Computed values

formula  symmetry  case  method  result
Mg4ZnO5  Immm  -  PBE  lattice parameter along the a axis 3.019 Å; b-axis length 4.264 Å; c 15.08 Å; calculated density 4.150 g/cm3; average nearest-neighbor distance ⟨d$_{NN}$⟩ 2.122 Å; shortest interatomic distance 2.110 Å
MgPb$_{2}$SeTe$_{2}$  No. 156  Ag atom occupying a Pb lattice site (next to 6 Te), 1 out of 8  PBEsol  lattice parameter along the a axis 4.276 Å; c 10.70 Å; average bond length at the dopant site (6 nearest neighbors) 3.018 Å; volume change per atom -2.892 %
SnSi$_{4}$  No. 12  P atom occupying a Si lattice site (site 2 of 4), 1 out of 24  PBE  lattice parameter along the a axis 7.005 Å; b-axis length 4.024 Å; c 16.57 Å; average bond length at the dopant site (4 nearest neighbors) 2.409 Å; volume change per atom -0.480 %
SnGe3Si2N8  Pm  -  LDA  lattice parameter along the a axis 7.869 Å; b-axis length 3.061 Å; c 8.031 Å
Zn$_{4}$S$_{3}$Se  No. 156  As atom occupying a S lattice site (site 3 of 3), 8.33% As doping  PBEsol  lattice parameter along the a axis 3.829 Å; c 12.67 Å; average bond length at the dopant site (4 nearest neighbors) 2.377 Å; volume change per atom 0.797 %
Al$_{4}$Ga$_{4}$As$_{7}$Sb  No. 6  Zn atom occupying an Al lattice site (site 3 of 4), 1 out of 8  PBEsol  lattice parameter along the a axis 7.047 Å; b-axis length 4.008 Å; c 13.45 Å; average bond length at the dopant site (4 nearest neighbors) 2.436 Å; volume change per atom -0.429 %
Cu3PAs  Pmm2  -  PBEsol  lattice parameter along the a axis 3.748 Å; b-axis length 3.820 Å; c 5.506 Å; calculated density 6.246 g/cm3; average nearest-neighbor distance ⟨d$_{NN}$⟩ 2.299 Å; mean nearest-neighbour (NN) distance of copper for a coordination number of 6 2.465 Å
VTaN$_{2}$  No. 187  -  PBE  lattice parameter along the a axis 2.869 Å; c 5.545 Å; calculated density 10.92 g/cm3; average nearest-neighbor distance ⟨d$_{NN}$⟩ 2.136 Å; shortest interatomic distance 2.112 Å
MoWSe$_{4}$  No. 187  Te atom occupying a Se lattice site (next to 3 Mo), 1 out of 16  PBE+D3(BJ)  lattice parameter along the a axis 3.291 Å; c 12.86 Å; average bond length at the dopant site (3 nearest neighbors) 2.696 Å; volume change per atom 1.571 %
Ni4GeSi  Pmn21  -  PBEsol  lattice parameter along the a axis 3.740 Å; b-axis length 4.998 Å; c 7.087 Å
NbTiS$_{4}$  No. 65  -  PBEsol  lattice parameter along the a axis 8.313 Å; b-axis length 8.426 Å; c 3.319 Å
GaIn$_{2}$P$_{3}$  No. 119  O atom occupying a P lattice site (next to 4 In), 1 out of 15  PBEsol  lattice parameter along the a axis 4.000 Å; c 17.20 Å; average bond length at the dopant site (4 nearest neighbors) 2.264 Å; volume change per atom -2.483 %
beta-trigermanium tetranitride  -  Bi atom occupying a Ge lattice site, 1 out of 12  PBE  lattice parameter along the a axis 8.195 Å; c 3.176 Å; average bond length at the dopant site (4 nearest neighbors) 2.158 Å; volume change per atom 3.752 %
Mo$_{2}$WNb$_{2}$  No. 42  -  PBE  lattice parameter along the a axis 3.209 Å; b-axis length 4.556 Å; c 22.85 Å; calculated density 11.17 g/cm3; average nearest-neighbor distance ⟨d$_{NN}$⟩ 2.743 Å; shortest interatomic distance 2.711 Å
Cd2SeTe  P2  -  r2SCAN  lattice parameter along the a axis 6.345 Å; b-axis length 6.348 Å; c 10.03 Å
Hf5Te4  I4/m  -  PBE  lattice parameter along the a axis 10.76 Å; c 3.781 Å; calculated density 10.65 g/cm3; average nearest-neighbor distance ⟨d$_{NN}$⟩ 2.940 Å; shortest interatomic distance 2.918 Å